Formula, System, Theory, Result
gaseous W(CO)5(NH3)⁺, "doublet, cation of: amminepentacarbonyltungsten", ωB97X-D3(BJ), max Hirshfeld ρ_spin on one CO ligand 0.14; ammine ligand spin population (Hirshfeld) 0.03
gaseous Fe(CO)4(SMe2)⁺, "doublet, cation of: tetracarbonyl(dimethyl sulfide)iron", ωB97X-D3(BJ), max Hirshfeld ρ_spin on one CO ligand 0.02; Hirshfeld spin population on the dimethyl sulfide ligand 0.03
gaseous Mo(CO)5(PF3)⁻, "doublet, anion of: pentacarbonyl(trifluorophosphine)molybdenum", ωB97X-D3(BJ), max Hirshfeld ρ_spin on one CO ligand 0.15; Hirshfeld spin population on the trifluorophosphine ligand 0.42
gaseous Ru(CO)3(NH3)⁺, "doublet, cation of: amminetricarbonylruthenium", ωB97X-D3(BJ), max Hirshfeld ρ_spin on one CO ligand 0.01; ammine ligand spin population (Hirshfeld) 0.01